Q: What does r²SCAN+U give for Cu2MoO4 (copper molybdenum oxide) [P2/c, monoclinic] (temperature: 300)?
A: The lattice thermal conductivity in its best direction at 300 K by the Boltzmann equation in r2SCAN+U is 6.85 W/(m K), the mean lattice thermal conductivity with one isotope of each element at 300 K by the Boltzmann equation in r2SCAN+U is 3.40 W/(m K), the share of the heat-carrying phonons' scattering that is by four-phonon collisions at 300 K by the Boltzmann equation in r2SCAN+U is 25.1 %, the free path beyond which half of the heat is carried at 300 K by the Boltzmann equation in r2SCAN+U is 10.8 nm, the lattice thermal conductivity along a at 300 K by the Boltzmann equation in r2SCAN+U is 6.32 W/(m K) and the lattice thermal conductivity along b at 300 K by the Boltzmann equation in r2SCAN+U is 0.93 W/(m K).

Task: estimate the r²SCAN+U result for Cu2PtO3 (copper platinum oxide) [Cccm, orthorhombic] (temperature: 300) (remark: without scattering by spins).
Answer: lattice thermal conductivity in its best direction at 300 K by the Boltzmann equation in r2SCAN+U 47.47 W/(m K), mean lattice thermal conductivity with one isotope of each element at 300 K by the Boltzmann equation in r2SCAN+U 42.83 W/(m K), lattice thermal conductivity along a at 300 K by the Boltzmann equation in r2SCAN+U 47.47 W/(m K), lattice thermal conductivity along b at 300 K by the Boltzmann equation in r2SCAN+U 31.91 W/(m K) and lattice thermal conductivity along c at 300 K by the Boltzmann equation in r2SCAN+U 46.05 W/(m K)

Q: What does r²SCAN+U give for PtTiO4 (platinum titanium oxide) [I4_1md, tetragonal] (temperature: 300)?
A: The lattice thermal conductivity in its best direction at 300 K by the Boltzmann equation in r2SCAN+U is 21.10 W/(m K), the mean lattice thermal conductivity with one isotope of each element at 300 K by the Boltzmann equation in r2SCAN+U is 18.30 W/(m K), the share of the heat-carrying phonons' scattering that is by four-phonon collisions at 300 K by the Boltzmann equation in r2SCAN+U is 4.7 %, the free path beyond which half of the heat is carried at 300 K by the Boltzmann equation in r2SCAN+U is 72.4 nm, the lattice thermal conductivity along a at 300 K by the Boltzmann equation in r2SCAN+U is 16.77 W/(m K) and the lattice thermal conductivity along b at 300 K by the Boltzmann equation in r2SCAN+U is 16.77 W/(m K).

Task: estimate the r²SCAN+U result for CaV4O9 (calcium vanadium oxide) [P4/n, tetragonal] (temperature: 300) (remark: without scattering by spins).
Answer: lattice thermal conductivity in its best direction at 300 K by the Boltzmann equation in r2SCAN+U 10.35 W/(m K), mean lattice thermal conductivity with one isotope of each element at 300 K by the Boltzmann equation in r2SCAN+U 8.42 W/(m K), lattice thermal conductivity along a at 300 K by the Boltzmann equation in r2SCAN+U 10.35 W/(m K), lattice thermal conductivity along b at 300 K by the Boltzmann equation in r2SCAN+U 10.35 W/(m K) and lattice thermal conductivity along c at 300 K by the Boltzmann equation in r2SCAN+U 4.41 W/(m K)

Q: What does r²SCAN+U give for NaMn2FeO6 (sodium manganese iron oxide) [C2/m, monoclinic] (temperature: 300) (remark: without scattering by spins)?
A: The lattice thermal conductivity in its best direction at 300 K by the Boltzmann equation in r2SCAN+U is 12.81 W/(m K), the mean lattice thermal conductivity with one isotope of each element at 300 K by the Boltzmann equation in r2SCAN+U is 9.01 W/(m K), the lattice thermal conductivity along a at 300 K by the Boltzmann equation in r2SCAN+U is 12.81 W/(m K), the lattice thermal conductivity along b at 300 K by the Boltzmann equation in r2SCAN+U is 12.77 W/(m K) and the lattice thermal conductivity along c at 300 K by the Boltzmann equation in r2SCAN+U is 2.38 W/(m K).

Q: What does r²SCAN+U give for MgNiO2 (magnesium nickel oxide) [I4_1/amd, tetragonal] (temperature: 300) (remark: without scattering by spins)?
A: The lattice thermal conductivity in its best direction at 300 K by the Boltzmann equation in r2SCAN+U is 38.87 W/(m K), the mean lattice thermal conductivity with one isotope of each element at 300 K by the Boltzmann equation in r2SCAN+U is 38.81 W/(m K), the lattice thermal conductivity along a at 300 K by the Boltzmann equation in r2SCAN+U is 38.87 W/(m K), the lattice thermal conductivity along b at 300 K by the Boltzmann equation in r2SCAN+U is 38.87 W/(m K) and the lattice thermal conductivity along c at 300 K by the Boltzmann equation in r2SCAN+U is 35.42 W/(m K).

Q: What does r²SCAN+U give for BaCu2O4 (barium copper oxide) [Fmmm, orthorhombic] (temperature: 300)?
A: The lattice thermal conductivity in its best direction at 300 K by the Boltzmann equation in r2SCAN+U is 30.88 W/(m K), the mean lattice thermal conductivity with one isotope of each element at 300 K by the Boltzmann equation in r2SCAN+U is 13.93 W/(m K), the share of the heat-carrying phonons' scattering that is by four-phonon collisions at 300 K by the Boltzmann equation in r2SCAN+U is 10.8 %, the free path beyond which half of the heat is carried at 300 K by the Boltzmann equation in r2SCAN+U is 17.9 nm, the lattice thermal conductivity along a at 300 K by the Boltzmann equation in r2SCAN+U is 30.88 W/(m K) and the lattice thermal conductivity along b at 300 K by the Boltzmann equation in r2SCAN+U is 4.08 W/(m K).

Task: estimate the r²SCAN+U result for FeAl3O6 (iron aluminum oxide) [R3, rhombohedral] (temperature: 300, grain: 20) (remark: without scattering by spins).
Answer: lattice thermal conductivity in its best direction at 300 K by the Boltzmann equation in r2SCAN+U 18.94 W/(m K), mean lattice thermal conductivity with one isotope of each element at 300 K by the Boltzmann equation in r2SCAN+U 18.55 W/(m K), lattice thermal conductivity along a at 300 K by the Boltzmann equation in r2SCAN+U 18.28 W/(m K), lattice thermal conductivity along b at 300 K by the Boltzmann equation in r2SCAN+U 18.28 W/(m K) and lattice thermal conductivity along c at 300 K by the Boltzmann equation in r2SCAN+U 18.94 W/(m K)

Task: estimate the r²SCAN+U result for Mg2VO3 (magnesium vanadium oxide) [Immm, orthorhombic] (temperature: 300, grain: 20) (remark: without scattering by spins).
Answer: lattice thermal conductivity in its best direction at 300 K by the Boltzmann equation in r2SCAN+U 38.90 W/(m K), mean lattice thermal conductivity with one isotope of each element at 300 K by the Boltzmann equation in r2SCAN+U 36.69 W/(m K), lattice thermal conductivity along a at 300 K by the Boltzmann equation in r2SCAN+U 38.90 W/(m K), lattice thermal conductivity along b at 300 K by the Boltzmann equation in r2SCAN+U 30.96 W/(m K) and lattice thermal conductivity along c at 300 K by the Boltzmann equation in r2SCAN+U 34.59 W/(m K)

Task: estimate the r²SCAN+U result for Na2BiNi2V3O12 [I4_1/acd, tetragonal] (temperature: 300) (remark: without scattering by spins).
Answer: lattice thermal conductivity in its best direction at 300 K by the Boltzmann equation in r2SCAN+U 1.54 W/(m K), mean lattice thermal conductivity with one isotope of each element at 300 K by the Boltzmann equation in r2SCAN+U 1.50 W/(m K), lattice thermal conductivity along a at 300 K by the Boltzmann equation in r2SCAN+U 1.54 W/(m K), lattice thermal conductivity along b at 300 K by the Boltzmann equation in r2SCAN+U 1.54 W/(m K) and lattice thermal conductivity along c at 300 K by the Boltzmann equation in r2SCAN+U 1.42 W/(m K)

Task: estimate the r²SCAN+U result for Mg3VO4 (magnesium vanadium oxide) [Pm-3m, cubic] (temperature: 300, grain: 20) (remark: without scattering by spins).
Answer: lattice thermal conductivity in its best direction at 300 K by the Boltzmann equation in r2SCAN+U 44.66 W/(m K), mean lattice thermal conductivity with one isotope of each element at 300 K by the Boltzmann equation in r2SCAN+U 46.97 W/(m K), lattice thermal conductivity along a at 300 K by the Boltzmann equation in r2SCAN+U 44.66 W/(m K), lattice thermal conductivity along b at 300 K by the Boltzmann equation in r2SCAN+U 44.66 W/(m K) and lattice thermal conductivity along c at 300 K by the Boltzmann equation in r2SCAN+U 44.66 W/(m K)

Q: What does r²SCAN+U give for WMoO4 (tungsten molybdenum oxide) [Cmmm, orthorhombic] (temperature: 300) (remark: without scattering by spins)?
A: The lattice thermal conductivity in its best direction at 300 K by the Boltzmann equation in r2SCAN+U is 65.77 W/(m K), the mean lattice thermal conductivity with one isotope of each element at 300 K by the Boltzmann equation in r2SCAN+U is 42.12 W/(m K), the lattice thermal conductivity along a at 300 K by the Boltzmann equation in r2SCAN+U is 26.75 W/(m K), the lattice thermal conductivity along b at 300 K by the Boltzmann equation in r2SCAN+U is 30.24 W/(m K) and the lattice thermal conductivity along c at 300 K by the Boltzmann equation in r2SCAN+U is 65.77 W/(m K).